First-principles data

Ba4As2Te in I-42d, #122, (001) facet | r²SCAN | surface energy γ: 0.58 J m-2
TlBi15O8F32 in P1 | G0W0 with spin-orbit coupling | theoretical E_gap: 4.70 eV
ordered Hf0.5Zr0.5O2 in P-1, #2 | HSE | theoretical E_gap: 6.11 eV
Hf4Si3As5 in Pmm2, #25, (001) facet | the study of adsorption in HSE06 (starting from r²SCAN's structures) (remark: on one of two sides that nearly tie) | E_ads(H) from HSE06: -0.48 eV
beta-BaZn2As2, start: HSE06 | G0W0@HSE06 | min. Eg^dir (G0W0, HSE06 start): 1.05 eV | smallest vertical gap relative to the band gap Eg, both from HSE06-based G₀W₀: 0.46 eV
CaMgAsI in P-3m1, #164 | r²SCAN+rVV10 | total magnetic moment per atom: 0.00 μ_B/atom
Ag15ZnSiP15N32 in P1, #1 | r²SCANh | mass per unit volume: 6.23 g/cm^3
CaYZn17 in R3m, #160, (0001) facet | r²SCAN | surface energy γ: 1.07 J m-2
KCu3Ni3Sc(P2O7)4 in P1, #1 | r²SCAN+U | mass per unit volume: 3.84 g/cm^3 | formation energy with respect to competing phases: 47 meV/atom
monoclinic ZrMo2O8 in C2/c, #15, (110) facet | r²SCAN | VBM depth below vacuum: 9.21 eV
Ca2Pd3O8 in C2/m | r²SCAN | total magnetic moment per atom: 0.00 μ_B/atom
Ca3Zn4Ga7 in Immm, #71 | r²SCAN | average volume per atom: 18.8 A^3/atom